First-principles data

Task: estimate the PBEsol result for the (100) facet of chalcostibite copper antimony disulfide (slab thickness = 9.0 Å).
Answer: electron affinity 4.81 eV
When CuSbS2 (Pnma) is measured, the electron affinity is 3.43 eV (XPS).

Q: What does PBEsol give for silver-site lead in α′-Ag3In (1 of 24 replaced) (remark: doubtful)?
A: The ΔE_sub is 0.74 eV.

Q: What does r2SCAN give for the (010) facet of In3PAsSb [Cm] (slab thickness = 4.4 Å)?
A: The electron affinity is 3.52 eV.

Task: estimate the PBEsol+D3(BJ) result for the (100) facet of Ga2AlP3 [I-4m2] (slab thickness = 7.7 Å).
Answer: electron affinity 4.33 eV

Q: What does PBE give for the (11-20) facet of RuNiGe4 [R-3m] (slab thickness = 8.1 Å)?
A: The calculated band-gap energy is 0.00 eV.

Task: estimate the PW91 result for a neutral Se-on-Te antisite (next to 1 Bi and 2 Sb) in a sheet of Bi2Sb2SeTe5 (20-atom cell) (remark: doubtful).
Answer: electron affinity 4.63 eV

Task: estimate the PBE+D3(BJ) result for a 2D form of MoSSe [P-3m1] (2-layer).
Answer: ionization potential (IP) 4.58 eV

Q: What does PET-OMAD-S (machine-learned potential) give for Sr2Br3I [P-6m2]?
A: The E_f is -1.97 eV/atom.

Q: What does vdW-DF-cx give for Sc2InAlGaN5 [Cm] (remark: doubtful: it includes the strain energy of another functional's geometry)?
A: The E_f is -1.27 eV/atom.

Task: estimate the r2SCAN result for Hf2Ni2Sn [P4/mbm].
Answer: calculated band-gap energy 0.00 eV

Q: What does PBEsol give for the (110) facet of fcc ruthenium (slab thickness = 5.4 Å) (remark: doubtful: it includes the strain energy of another functional's geometry)?
A: The surface energy γ is 3.20 J m-2.

Q: What does PBEsol+D3(BJ) give for the (111) facet of cubic strontium fluoride (slab thickness = 10.0 Å)?
A: The ionization potential (IP) is 7.39 eV.
Measurements on SrF2 (Fm-3m) find an ionisation energy of 10.96 eV (printed as work function, Fermi energy plus half the gap).